We ran r2SCAN on r2SCAN+rVV10 geometries on a surface Al atom (bonded to 3 O, and to F of the adsorbate; 0.5 Å above the adsorbate-free surface's top heavy atom) beside reacted HF (split into F (on Al) and H (on O)) on clean (0001) face of Al₂O₃ in the alpha phase (coverage 0.73 per nm²) (remark: other products may be lower) and found that its Al Bader charge (ground state) is 2.50 e and its Bader charge of Al with the core hole (hole charge included) is 3.01 e.

We ran r2SCAN on r2SCAN+rVV10 geometries on a surface Al atom (bonded to 3 N, and to Cl of the adsorbate; 1.8 Å below the adsorbate-free surface's top heavy atom) beside reacted SiCl4 (split into Cl3Si (on F) and Cl (on Al)) on AlN(0001) with 3/4 ML of F (1 ML = one per top-layer Al atom) (coverage 1.00 per nm²) (remark: the slab has an unscreened polarization field; other products may be lower) and found that its Al Bader charge (ground state) is 2.40 e and its Bader charge of Al with the core hole (hole charge included) is 2.59 e.